We ran r2SCAN+rVV10 on La2In3Bi3 (Pmmm) and found that its enthalpy of formation is -0.64 eV/atom. When CaZr(PO4)2 (I-4m2) is calculated with r²SCAN, the enthalpy of formation is -3.06 eV/atom. We ran r²SCAN on Na4Zn3S5 (Pnma) and found that its enthalpy of formation is -1.15 eV/atom. We ran HSEsol on In16Se7S16F (Pm) and found that its enthalpy of formation is -0.68 eV/atom. We ran r²SCAN on HgZnSi2As4 (I-4) and found that its enthalpy of formation is -0.15 eV/atom. We ran r2SCAN+U on trirutile Ta2VO6 and found that its enthalpy of formation is -3.03 eV/atom. When ZnHf2O5 (Cmcm) is calculated with r²SCAN, the enthalpy of formation is -3.18 eV/atom. We ran r²SCAN on BaCa2Os4Si4 (I4mm) and found that its enthalpy of formation is -0.52 eV/atom. We ran r2SCAN+rVV10 on Cu2Zn2Ge3I12 (P-1) and found that its enthalpy of formation is -0.38 eV/atom. When InSbTe4 (P2/m) is calculated with r2SCAN+rVV10, the enthalpy of formation is -0.14 eV/atom. We ran r²SCAN on hexagonal Laves phase MgCo2 and found that its enthalpy of formation is 0.02 eV/atom. When NaBiO3 (P-1) is calculated with r2SCAN+rVV10, the enthalpy of formation is -1.30 eV/atom. When Ca3Pt (P63/mmc) is calculated with r²SCAN, the enthalpy of formation is -0.49 eV/atom. We ran r²SCAN on TaW4Pt7 (C2) and found that its enthalpy of formation is -0.36 eV/atom. We ran r2SCANh on Pt35GeS36 (Pmm2) and found that its enthalpy of formation is -0.60 eV/atom. We ran r²SCAN on NaTcO3 (Pnma) and found that its enthalpy of formation is -1.77 eV/atom. We ran r2SCAN+rVV10 on Na2Mo6Se3S3 (P31m) and found that its enthalpy of formation is -0.77 eV/atom. When TiV5C6 (C2/m) is calculated with r²SCAN, the enthalpy of formation is -0.61 eV/atom. When Ba16O15(O2) (R-3m) (non-spin-polarized) is calculated with r²SCAN, the enthalpy of formation is -2.67 eV/atom. We ran r²SCAN on MnTaO3 (R-3) and found that its enthalpy of formation is -2.41 eV/atom. When Tl (Fm-3m) is calculated with r²SCAN, the enthalpy of formation is 0.02 eV/atom. We ran HSE on Cu2MgSiSe3S (Cm) and found that its enthalpy of formation is -0.73 eV/atom. We ran revTPSS on TmPtAs (P-6m2) and found that its enthalpy of formation is -1.19 eV/atom. We ran r2SCAN+rVV10 on Hf12HgTl2Pb4B6Bi3 (P-6m2) and found that its enthalpy of formation is -0.50 eV/atom.